Simulation summary

monoclinic La2O5Si [C2/c]
functional: r2SCAN+rVV10
V/N: 15.2 Å3/atom